Computed values

rubidium silver selenide RbAg$_3$Se$_2$ (#164), point defect As$_\text{Se}$, 1 in every 12 substituted by DFT (PBEsol) (remark: doubtful: the moment doesn't fit the electron count, so bands are partly filled on this k-mesh) -> net spin moment of the cell 0.559 μB, largest spin moment on one atom 0.124 μB
orthorhombic CuGeO3 (Pmma), Bi substituting for Ge, 12.5% Bi by rVV10 (remark: not the ground state) -> net spin moment of the cell 7 μB, largest spin moment on one atom 0.601 μB
iron(III) phosphate (#20), point defect Co$_\text{Fe}$, 1 in every 4 substituted by vdW-DF2 (remark: not the ground state) -> net spin moment of the cell 19 μB, largest spin moment on one atom 3.939 μB
HfZr$_2$S$_4$Se$_2$ (#164), point defect As$_\text{Se}$, 1 in every 8 substituted by rVV10 (remark: doubtful: the moment doesn't fit the electron count, so bands are partly filled on this k-mesh) -> net spin moment of the cell 0.734 μB, largest spin moment on one atom 0.195 μB
LiNbO3-type zinc metatitanate (#161), point defect Mg$_\text{Ti}$, with 25% magnesium by optB86b-vdW -> net spin moment of the cell 1.996 μB, largest spin moment on one atom 0.330 μB
Zn$_7$S$_6$Se (#160), neutral point defect V$_\text{Zn}$ (site 2 of 7), 42 atoms/cell by DFT (PBEsol) (remark: doubtful: the moment doesn't fit the electron count, so bands are partly filled on this k-mesh) -> net spin moment of the cell 0.792 μB, largest spin moment on one atom 0.095 μB
scandium indium gallium nitride ScIn$_2$Ga$_3$N$_6$ (#156), point defect Pb$_\text{Ga}$ (site 2 of 3), with 16.7% lead by r2SCAN meta-GGA (remark: doubtful) -> net spin moment of the cell 0.019 μB, largest spin moment on one atom 0.008 μB
barium strontium aluminum oxide BaSrAl$_4$O$_8$ (#162), neutral point defect Al$_\text{i}$, 42 atoms/cell by DFT (PBEsol) -> net spin moment of the cell 1 μB, largest spin moment on one atom 0.102 μB
barium tantalum oxide Ba$_5$Ta$_4$O$_{15}$ (#164), point defect Ge$_\text{O}$ (site 3 of 3), 1 in every 15 substituted by DFT (PBEsol) (remark: doubtful: the moment doesn't fit the electron count, so bands are partly filled on this k-mesh) -> net spin moment of the cell 0.875 μB, largest spin moment on one atom 0.290 μB
Sr$_2$CuSi$_2$O$_7$ (#113), point defect La$_\text{Sr}$, 1 in every 8 substituted by vdW-DF-C09 -> net spin moment of the cell 3 μB, largest spin moment on one atom 0.510 μB
TiNb2Al2 (P4/mbm), Mn substituting for Ti, 1 in 6 by r2SCAN meta-GGA (remark: doubtful) -> net spin moment of the cell 2.712 μB
rubidium rhenium bromide Rb$_2$ReBr$_6$ (#225), neutral point defect V$_\text{Br}$, 36 atoms/cell by DFT (PBEsol) (remark: not the ground state; doubtful: the moment doesn't fit the electron count, so bands are partly filled on this k-mesh) -> net spin moment of the cell 12.2 μB, largest spin moment on one atom 2.327 μB
CuBS$_2$ (#122), point defect Ni$_\text{Cu}$, 1 in every 8 substituted by r2SCAN meta-GGA -> net spin moment of the cell 1 μB, largest spin moment on one atom 0.779 μB
Ag2CdGeS4 (Pmn21), Be substituting for Ge, 1 in 4 by r2SCAN+rVV10 (remark: doubtful: the moment doesn't fit the electron count, so bands are partly filled on this k-mesh) -> net spin moment of the cell 0.863 μB, largest spin moment on one atom 0.156 μB
Mg3N2 (P63/mmc), C substituting for N (5-fold site), 1 in 28 by RS-DDH -> net spin moment of the cell 1 μB, largest spin moment on one atom 0.352 μB
HgGaAlS3Se (P1), Tl substituting for Hg, 1 in 5 by r2SCAN meta-GGA -> net spin moment of the cell 1 μB, largest spin moment on one atom 0.206 μB
indium aluminum phosphide In$_3$Al$_2$P$_5$ (#8), neutral point defect V$_\text{In}$ (site 2 of 3), 30 atoms/cell by r2SCAN meta-GGA -> net spin moment of the cell 3 μB, largest spin moment on one atom 0.443 μB
barium strontium silver phosphide BaSrAg$_2$P$_2$ (#164), point defect Ge$_\text{P}$, 1 in every 8 substituted by PBEsol+D3 (remark: doubtful: the moment doesn't fit the electron count, so bands are partly filled on this k-mesh) -> net spin moment of the cell 0.500 μB, largest spin moment on one atom 0.113 μB
LiFeAs$_2$O$_7$ (#5), point defect Si$_\text{As}$, 1 in every 6 substituted by r2SCAN meta-GGA -> net spin moment of the cell 14 μB, largest spin moment on one atom 4.117 μB
aluminum nitride (#216), point defect Li$_\text{Al}$, 1 in every 27 substituted by r2SCAN meta-GGA -> net spin moment of the cell 2 μB, largest spin moment on one atom 0.322 μB
SrMnTeO$_6$ (#149), neutral point defect Mn$_\text{i}$, 27 atoms/cell by TASK -> net spin moment of the cell 16 μB, largest spin moment on one atom 4.330 μB
tungstenite (tungsten disulphide) (#194), point defect Mn$_\text{W}$, 1 in every 8 substituted by DFT-LDA -> net spin moment of the cell 1 μB, largest spin moment on one atom 1.030 μB
rubidium europium sulfide RbEuS$_2$ (#166), point defect P$_\text{S}$, 1 in every 14 substituted by HSE06 hybrid DFT -> net spin moment of the cell 41 μB, largest spin moment on one atom 6.244 μB
LaVOSe$_2$ (#12), point defect Co$_\text{V}$ (12-fold site), 1 in every 6 substituted by HISS -> net spin moment of the cell 12.5 μB, largest spin moment on one atom 2.643 μB
rubidium tin trichloride (#148), point defect Tl$_\text{Sn}$, with 25% thallium by r2SCAN+D3(BJ) -> net spin moment of the cell 1 μB, largest spin moment on one atom 0.299 μB
tetragonal K2N4TiW (No. 82), neutral Ti-on-K antisite (site 1 of 2), cell size N_atoms = 40 by DFT (PBEsol) -> net spin moment of the cell 3 μB, largest spin moment on one atom 1.463 μB
barium chromium oxide Ba$_3$CrO$_5$ (#140), neutral point defect V$_\text{O}$ (next to 6 Ba), 36 atoms/cell by r2SCAN meta-GGA -> net spin moment of the cell 10 μB, largest spin moment on one atom 1.754 μB
magnesium cadmium zinc oxide Mg$_3$CdZn$_2$O$_6$ (#115), point defect Cu$_\text{Mg}$ (site 2 of 2), 1 in every 12 substituted by r2SCAN+rVV10 -> net spin moment of the cell 1 μB, largest spin moment on one atom 0.678 μB
rosiaite-type manganese antimonate, point defect Bi$_\text{Sb}$, with 16.7% bismuth by DFT (PBEsol) -> net spin moment of the cell 14.93 μB, largest spin moment on one atom 4.213 μB
Fe$_2$W Laves phase, point defect Hf$_\text{W}$, with 8.33% hafnium by DFT (PBEsol) (remark: doubtful) -> net spin moment of the cell 12.97 μB, largest spin moment on one atom 1.069 μB
TaRuFeAl (F-43m), Co substituting for Fe, 1 in 8 by r2SCAN meta-GGA -> net spin moment of the cell 1 μB, largest spin moment on one atom 1.102 μB
cuprous chromite (#12), neutral point defect H$_\text{i}$, 32 atoms/cell by optB88-vdW -> net spin moment of the cell 0.998 μB, largest spin moment on one atom 2.668 μB